Calculated properties

| formula | system | theory | iridium 5d content of the orbital vacated by vertical electron removal [%] | nitrogen 2p content of the orbital vacated by vertical electron removal [%] |
|---|---|---|---|---|
| gaseous IrCp(CO)(NCMe) | name: (acetonitrile)(carbonyl)(cyclopentadienyl)iridium | ωB97M-V//ωB97X-D3(BJ) | 26 | 14 |